Q: What does LC-ωPBE-D3(BJ)/SMD//B3LYP-D4 give for OH⁻-induced Ge–Ge cleavage of Ge(GeH3)(OH)2-GeH3 in water (cluster model for Ge) (2 further explicit waters, etchant at 1 mol/L, associative path) (remark: this method missed its lab check; the change with temperature is unreliable; ωB97M-V's barriers for Ge and SiGe are far above those from measured etch rates)?
A: The log10 of the Eyring rate constant per bond (s⁻¹) at 80 °C and 1 M etchant is 1.3.

Q: What does r2SCAN+rVV10 give for a surface Mo atom (bonded to O, H and 10 Mo; 1.2 Å below the adsorbate-free surface's top heavy atom) beside the adsorbed product of the step SiH3(NiPr2) → SiH3* + NiPr2* on Mo(110)-(2×1) with 0.5 ML of O in threefold hollow sites (coverage 0.89 per nm²) (remark: the product may have lower forms)?
A: The bonded Mo–O distance is 2.07 Å, the bonded Mo–H distance is 2.07 Å, the shortest Mo-Mo bond distance is 2.62 Å and the maximum Mo–Mo bond length is 3.16 Å.

Q: What does HSE06 on r2SCAN geometries give for amorphous Ga-Zn oxide (Ga:Zn = 1:2) (defect-free) (remark: such values missed their lab check; a learned potential made the glass)?
A: The site- and sample-averaged magnitude of the quadrupolar coupling C_Q for ¹⁷O (7 quenched samples) is 3.81 MHz, the mean absolute C_Q(¹⁷O), min. of 7 quenched samples is 3.74 MHz, the mean absolute ¹⁷O quadrupolar coupling constant C_Q (maximum of 7 quenched samples) is 4.01 MHz, the 1σ scatter of the mean quadrupole coupling constant magnitude C_Q of ¹⁷O over 7 quenched samples is 0.09 MHz, the average absolute ⁶⁷Zn quadrupole coupling constant C_Q over 7 quenched models is 23.8 MHz and the minimum mean magnitude of the ⁶⁷Zn nuclear quadrupole coupling constant C_Q over 7 quenched samples is 22.1 MHz.

Q: What does HSE06-D3(BJ) on r2SCAN+rVV10 geometries give for one Br atom on free-standing monolayer h-BN with a four-atom hole (one N and its three neighbours) whose 6 rim atoms each carry one H (at the transition state for passing through)?
A: The magnetic moment from the integrated net spin density is 1 μB and the theoretical E_gap(Γ) for a sheet supercell of 74 atoms is 1.67 eV.

Q: What does r2SCAN+rVV10 give for an individual Fe atom on the (100) surface of Rh (remark: the program warned about an electronic state)?
A: The adatom–surface-atom exchange energy is 0.276 eV.

Q: What does r2SCAN-D4/SMD//B3LYP-D4 give for the aqueous cleavage of the Ta-O bond of TaO(OH)2-OTaO(OH)2 (a cluster model of Ta2O5) by HCl (3 further explicit waters, etchant at 1 mol/L, its parts already together, a path on which the metal first binds the new group) (remark: this method missed its lab check; rough, as its top isn't a saddle; the metal has fewer neighbors than in many solids, so may react far more easily than its film; the metal may hold too few waters; ωB97M-V's barriers on metals are below measured ones; forms with a further bridge, which can be much lower, were left out)?
A: The Gibbs energy of activation at 25 °C taken as the largest increase from the reactants or any preceding minimum on or off the reaction path is 61.4 kJ/mol and the log10 of the per-bond transition state theory rate in s⁻¹ at 25 °C with 1 M preformed etchant complex is 2.0.

Task: estimate the HSE06 ΔSCF on r2SCAN+rVV10 geometries result for an N atom (bonded to H and 2 Si; donating an H bond to O) of intact adsorbed SiMe3(NHSiMe3) on clean m-HfO2(001) (coverage 0.95 per nm²) (remark: not checked against measurements; the surface is metastable, as it has a lower form; at best metastable, as a reacted form is lower; a bond of the surface opens).
Answer: N 1s core-level binding energy shift relative to N bonded to H and 2 Si in SiMe3(NHSiMe3) vapor -0.25 eV

Q: What does LAK on r2SCAN geometries give for a Ga atom (bonded to 4 O; 3.24 Å from the defect) at interstitial H (charge +1; as a hydroxyl; nearest metals Zn at 2.3 Å, Zn at 2.5 Å, Zn at 2.8 Å, Ga at 3.1 Å and Zn at 3.1 Å) in a-InGaZnO (In:Ga:Zn = 3:1:2) (remark: such values missed their lab check; a learned potential made the glass)?
A: The ⁷¹Ga QCC (C_Q) is 22.3 MHz.

Task: estimate the r2SCAN on HSE06 geometries result for Co substituting for Hf in zircon-type hafnium(IV) silicate (charge +1, spin 3, about C1 symmetry, nucleus: Hf with 8 O at 2.07 to 2.28 Å, 3.87 Å from the atom with the most spin) (remark: a lower, rearranged state exists; the ground state is unsure).
Answer: local spin population from Voronoi analysis -0.010 electrons

Task: estimate the HSE06//r2SCAN+rVV10 result for the reaction 1/2 Cl2(g) → Cl(surface) on Cl-adsorbed Si(111) (θ = 5.2 Cl/nm², clean starting surface: 2×2 with adatoms and rest atoms) (1.53 nm² cell) (remark: r2SCAN+rVV10 missed its lab check on metals; a rebuilt layer, which a real surface needn't reach).
Answer: cumulative average reaction energy up to this coverage, starting from zero -2.59 eV and avg. reaction energy, initial coverage 3.9 nm⁻², final coverage as stated -2.29 eV

Task: estimate the r2SCAN result for an interstitial B atom in gold dialuminide (AuAl2) (space group No. 225) (most stable site, B takes a site of Au and pushes that atom out, B next to 8 Al, host Au displaced off the lattice sites).
Answer: B vibrational energy ħω (lowest of three modes, frozen host lattice) 40 meV, B vibrational energy ħω (middle of three modes, frozen host lattice) 40 meV and highest vibrational mode energy ħω of B (host atoms fixed) 43 meV

Q: What does RPBE ΔSCF on r2SCAN+rVV10 geometries give for a C atom (bonded to 3 H and Si; one of 3 alike) of intact adsorbed SiMe3(OH) on (2×2)-O/Ru(0001) (0.25 ML, hcp hollow) (coverage 0.99 per nm²) (remark: not checked against measurements; the hole is probably overscreened in this small cell)?
A: The core-level C 1s binding-energy shift (relative to C bonded to 3 H and Si in gaseous SiMe3(OH), after adding the adsorbate-free surface's work function) is -0.68 eV.